r2SCAN with HSE06 band edges gives Ru on Si's site in zinc-blende GeSi (space group F-43m) (in the growth that favours it most) (remark: further charges may be stable) a defect formation energy at mid-gap of 2.97 eV.
DD-RSH-CAM gives a vacant sodium site (Vac_Na) in NaLaGa4S8 (space group Fddd) (remark: further charges may be stable) a charge-state transition level (1+/0) referenced to the VBM of 0.53 eV, a charge-state transition level (1+/0) under the CBM of 3.30 eV, a charge-state transition level (0/1-) referenced to the VBM of 0.56 eV and a charge-state transition level (0/1-) under the CBM of 3.28 eV.
r2SCAN+rVV10 with HSE06 band edges gives hydrogen at an interstitial site (H_i) in CdI2-type zirconium(IV) selenide (at the allowed chemical potentials that minimize its formation energy) a defect formation energy at mid-gap of 1.28 eV.
r2SCAN with HSE06 band edges predicts that interstitial Be in BeSiP2 (space group I-42d) has a number of unpaired electrons (q = +2) of 0.00, a number of unpaired electrons (q = +1) of 1 and a number of unpaired electrons (q = 0) of 0.00.
r²SCAN gives interstitial magnesium diffusion in garnet Y3Al5O12 (charge state +2) a migration barrier in all three dimensions of 0.94 eV.
r2SCAN with HSE06 band edges predicts that a niobium-on-tin substitution (Nb_Sn) in barium hexafluorostannate (BaSnF6) (space group R-3) has a FWHM at 300 K of the luminescence from hole capture by a centre of charge 0 of 0.80 eV.
r2SCAN with HSE06 band edges gives a nitrogen interstitial (N_i) in γ-trisilicon tetranitride (at the allowed chemical potentials that minimize its formation energy) (remark: further charges may be stable) a defect formation energy at mid-gap of 7.67 eV.
r2SCAN+rVV10 gives a neutral vacant tellurium site (Vac_Te) in BiSb2Te3 (space group P-3m1) (2d position, fractional coordinates 1/3, 2/3, 0.06, tellurium-rich environment) an E_form of 1.6 eV.
r2SCAN with HSE06 band edges gives a fluorine-on-oxygen substitution (F_O) in LiVO2(TeO3) (space group P2_12_12_1) (Wyckoff site 4a, (x, y, z) = (0.18, 0.68, 0.08), atomic chemical potentials minimizing the defect formation energy) (remark: further charges may be stable) a formation energy E_f of the defect with charge +1 for a Fermi level at the top of the valence band of -1.77 eV.
r2SCAN+rVV10 predicts that a configurationally random alloy of As1.75Ni0.25Se3 (space group P2_1/c) has a mean absolute spin magnetic moment within Ni atomic spheres of 0.78 μB.
r²SCAN gives the (100) Y6In2C surface (space group Fm-3m) (top layer Y4C, then Y2In2) a work function Φ of 3.2 eV.
r²SCAN predicts that the (130) HfTa2P surface (space group Cmcm) (top layer P, then Hf) has a mean in-plane tensile surface stress of 3.1 N/m.